DFT results

hexagonal Ba3Ga4Si4Sr (P-6m2), -2.25% strain applied along the [0001] axis by DFT-PBEsol -> lattice constant c 4.835 Å, density 4.961 g/cm³, mean distance to the nearest neighbour 2.763 Å, mean transverse strain 0.410 %